{"compound": "the reaction CH* → C* + H* on Al/Cu-terminated η2-CuAl(001) (axes b < c < a)", "method": "rev-vdW-DF2", "remark": "this method missed its lab check", "forward barrier E_a,fwd, referenced to the adsorbed reactant [eV]": 1.92}
{"compound": "reaction Ir(hfac)(CO)2* → Ir(CO)2* + hfac* on Ir(111) precovered with 6.2 CH3 per nm²", "system": "1.61 nm² cell, hfac: hexafluoroacetylacetonate", "method": "RPBE//rev-vdW-DF2", "remark": "the barrier may be too high, as the path starts above the reactants' lowest state; the reactant is unbound in this method, so this means little", "forward barrier E_a,fwd, referenced to the adsorbed reactant [eV]": 3.28}